Calculated properties

With r²SCAN, we obtain for orthorhombic SrMgSn₆ (Amm2, orthorhombic) an imaginary part of the interband dielectric function at 0.5 eV of 118, an imaginary part of the interband dielectric function at 0.75 eV of 80, an imaginary part of the interband dielectric function at 1 eV of 53, an imaginary part of the interband dielectric function at 1.25 eV of 41, an imaginary part of the interband dielectric function at 1.5 eV of 39 and an imaginary part of the interband dielectric function at 2 eV of 26.